First-principles data

amorphous InGaZnO4 bearing 6.9 OH groups per square nanometer, surface O atom (bonded to H, Zn and Ga; 0.5 Å below the adsorbate-free surface's top heavy atom) beside reacted hexafluoroacetylacetone (enol) (split into C5HF6O2 (on Ga) and H (on O)), coverage 0.86 × 10¹⁴ cm⁻²; HSE06 ΔSCF on r2SCAN+rVV10 geometries (remark: its lab check passed, but had no case like this; one small patch, and a learned potential made the glass; the surface is metastable, as it has a lower form; other products may be lower); O 1s XPS peak position on a binding-energy scale zeroed at the adsorbate-free surface's vacuum level and calibrated with one measured line 536.86 eV; oxygen 1s core-electron binding energy shift (ΔCEBE) from the same level in the substrate 2.33 eV
non-crystalline In–Ga–Zn oxide with [In]:[Ga]:[Zn] = 1:1:2, O atom (neighbours Ga at 1.82 Å (which has 4 O), Zn at 1.93 Å (4 O), In at 2.04 Å (5 O)), quenched structure 5, no defects; r2SCAN (remark: not checked against measurements; a learned potential made the glass); O 1s binding energy shift without final-state effects, relative to the O average in the defect-free film -0.56 eV
non-crystalline In–Ga–Zn oxide with [In]:[Ga]:[Zn] = 2:2:1, O atom (bonded to 2 In and 1 Ga; 2.75 Å from the defect) at interstitial H (charge -1; as H on metal; nearest metals In at 1.7 Å, In at 3.1 Å, In at 3.2 Å, Ga at 3.4 Å and Ga at 3.5 Å); r2SCAN (remark: not checked against measurements; a learned potential made the glass; usually not the lowest form at this charge; includes a lasting rearrangement of the glass; without the cell's charged background, about 0.2 eV higher per unit of positive charge; with the core hole its sign may differ); O 1s binding energy shift without final-state effects, relative to the O average in the defect-free film 0.54 eV; O 1s BE shift (initial state only, same atom, defective minus pristine) 0.26 eV
the reaction MoI2* + H* → MoI* + HI* on Mo(321); r2SCAN+rVV10//rev-vdW-DF2 (remark: this method puts whole depositions too far uphill); reaction energy with each species adsorbed separately 2.79 eV